Within HSE, the Ge_Zn defect in LN-type zinc metatitanate (on 1 of 8 sublattice sites) (remark: doubtful) is found to have a theoretical widest gap near the Fermi level of 2.352 eV. When undoped ZnTiO3 (R-3) is measured, the band gap is 3.1 eV.
Within r²SCAN, MgTi2Pt2 in P4/mbm is found to have an energy of formation of -0.84 eV per atom.
A neutral W vacancy (site 4 of 6) in HfTiW14 in Cmmm (32-atom cell, from the pure elements) was studied in r²SCAN, where its defect formation energy equals 4.09 eV.
The Cu_Pt defect in La3IrPt in C2/m (on 1 of 6 sublattice sites) was studied in HSE, where its density of states within about 0.4 eV of the Fermi level equals 0.612 states/eV per atom.
Th3Pt4 in R-3 was studied in MS-PBEl, where its density of states within about 0.4 eV of the Fermi level equals 0.639 states/eV per atom.
Within HSEsol, the (110) surface of LaHS2 in P21/m (10.1 Å film) is found to have an ionization potential of 4.75 eV.
Within LDA, the (11-20) facet of Sr2PdCuAs2 in P-6m2 (d_slab = 8.4 Å) is found to have a work function of 3.93 eV.
Within HISS, the (11-20) facet of Li4BaAs2 in R-3m (d_slab = 11.1 Å) is found to have a theoretical band gap of 1.67 eV.
Within PET-MAD-S 1.6 (machine-learned potential), the Pd_Ir defect in L12 TiIr3 (on 1 of 24 sublattice sites) is found to have a substitution energy of 0.39 eV.
V4Pd5 in I4/mmm was studied in MEAM (force field), where its lowest optical phonon at the zone centre (negative if imaginary) equals 127.5 cm⁻¹.
S substituting for Se (site 1 of 2) in Nb2MoSe2Te4 in P3m1 (1 in 8) was studied in rVV10 (remark: doubtful: the cells may differ in a second way, such as a distortion that only some of them made, so their differences needn't come from the stated change), where its density of states within about 0.4 eV of the Fermi level equals 0.678 states/eV per atom.
The (010) surface of CuInS2 in Pnma (9.5 Å film) was studied in HSE, where its theoretical smallest direct gap equals 1.429 eV. When bulk CuInS2 (chalcopyrite, I-42d) is measured, the band gap is 1.5 eV (298 K).
Within HSE12s, an atomically thin sheet of Nb3SBr7 in P3m1 (layer count 2) (remark: doubtful) is found to have an ionization potential of 6.61 eV.
The (001) surface of TaNb2Ge6 in C222 (13.5 Å film) was studied in BEEF-vdW, where its work function equals 4.43 eV.
Pt3Cu2 in P4/m was studied in MACE-MPA-0 (machine-learned potential), where its shear modulus (Hill average) equals 63.30 GPa, its Young's modulus (Hill average) equals 171.1 GPa, its elastic constant C11 equals 271.9 GPa, its elastic constant C12 equals 149.6 GPa, its elastic constant C13 equals 166.4 GPa and its elastic constant C33 equals 227.0 GPa.
Within TASK, the As_Se defect in a sheet of beryllium selenide (doped with 5.56% arsenic) (remark: doubtful) is found to have a work function of 5.78 eV.
Within optB88-vdW, the Al_Si defect (site 1 of 2) in PtPdSi2 in P21/m (12.5% Al-doped, at a (100) biaxial strain of -2% (ordered structure's axes)) is found to have a density of states within about 0.4 eV of the Fermi level of 0.216 states/eV per atom.
Within SOGGA, the Ta_Ir defect in NbIr in P4/mmm (on 1 of 16 sublattice sites) is found to have a density of states within about 0.4 eV of the Fermi level of 0.739 states/eV per atom.
The (100) surface of Nb6MoRu in I4/mmm (9.1 Å film) was studied in HSE (remark: doubtful: it includes the strain energy of another functional's geometry), where its surface energy equals 2.66 J/m².
Within HISS, the neutral v_Se defect (site 1 of 4) in a sheet of In7GaSe8 (periodic cell with 32 atoms) (remark: doubtful) is found to have an ionization potential of 5.85 eV.
The (001) surface of TiFeP in Pnma (10.1 Å film) was studied in r²SCAN (remark: doubtful), where its density of states within about 0.2 eV of the Fermi level equals 0.550 states/eV per atom, its spin polarisation near the Fermi level equals -5.94 % and its largest spin moment on one atom equals 2.616 μB.
ε-tricobalt nitride was studied in PBEsol+DMFT, where its largest lasting moment of a d shell in the paramagnet equals 0.568 μB and its largest instantaneous moment of a d shell equals 1.575 μB.
The S_N defect (next to 1 Al, 1 Ge and 2 Mg) in MgAl2GeN4 in Pm (on 1 of 16 sublattice sites) was studied in GGA-PBEsol, where its theoretical widest gap near the Fermi level equals 1.178 eV and its theoretical gap between filled and empty levels equals 0.000 eV.
Within r²SCAN+rVV10, MgIrO4 in Pnc2 is found to have a density of states within about 0.4 eV of the Fermi level of 0.657 states/eV per atom.
copper cadmium tin sulfide in C2 was studied in HSE, where its theoretical band gap equals 1.26 eV. Measurements on Cu2CdSnS4 (tetragonal, I-42m) find a band gap of 1.4 eV.
Within r²SCAN, the neutral Ga_Al defect (site 1 of 3) in Ca2CuGa3Al4 in P-4m2 (30-atom cell, chemical potentials of the pure elements) is found to have a defect formation energy of 0.05 eV.
The neutral Au_Bi defect in Mg6AuBi2 in P-62m (periodic cell with 27 atoms) was studied in LDA, where its density of states within about 0.4 eV of the Fermi level equals 0.326 states/eV per atom.
Within PET-MAD-S 1.6 (machine-learned potential), TiIrGe in P-62m is found to have a shear modulus (Hill average) of 74.73 GPa, a Young's modulus (Hill average) of 196.6 GPa, an elastic constant C11 of 310.7 GPa, an elastic constant C12 of 120.7 GPa, an elastic constant C13 of 123.1 GPa and an elastic constant C33 of 251.9 GPa.
Within r²SCAN, the neutral v_N defect (site 4 of 4) in Sc6AlN7 in C2/m (periodic cell with 42 atoms) is found to have a mean outward shift of the defect site's first shell of neighbours of 0.088 Å and a largest shift of a host atom of 0.150 Å.
The (110) facet of MgHfZrZn in P4mm (d_slab = 6.5 Å) was studied in HSE (remark: doubtful: it includes the strain energy of another functional's geometry), where its surface energy equals 1.56 J/m².
Within GAM, the neutral Cd_Sn defect (site 2 of 2) in CdSnSe2 in P-1 (periodic cell with 24 atoms) is found to have a theoretical widest gap near the Fermi level of 0.637 eV and a theoretical gap between filled and empty levels of 0.637 eV.
Ca2La2Ru in P4/mmm was studied in HSE, where its density of states within about 0.4 eV of the Fermi level equals 0.748 states/eV per atom.